First-principles data

Calculations on triclinic Gd7Cu16ZnO32 (P1) with r2SCAN+U (remark: the magnetic order is undecided) yield a magnetisation of 0.11 T.

With r2SCAN, we obtain for monoclinic LiAg24Ca7F48 (Cm) a volume of 15.3 Å³/atom.

Calculations on the (010) surface plane of orthorhombic copper(I) oxide (Cu2O) (Ima2) with r2SCAN+U+rVV10 yield a surface energy of 1.54 J/m2.

With r2SCAN+rVV10, we obtain for tetragonal BaCd2As2 (I4/mmm) a formation energy of -0.75 eV/atom.

With r2SCAN+rVV10, we obtain for tetragonal KNaIr4Zn2Ge4 (P4mm) a calculated band gap of 0.00 eV.

Calculations on Gd2WO6 (P212121) with r2SCAN, with faces that a learned potential relaxed and DFT didn't yield a formation energy of a 5 nm particle, from slabs that a learned potential relaxed and DFT didn't of -3.115 eV per atom.

Calculations on monoclinic Cs10LiBiCu4Nb4Te20 (C2) with HSE06 yield a calculated band gap with spin-orbit coupling of 0.73 eV.

With r2SCAN, we obtain for tetragonal RbBa4Nb13O22 (P4/nmm) a magnetic moment of 0.00 μB/atom.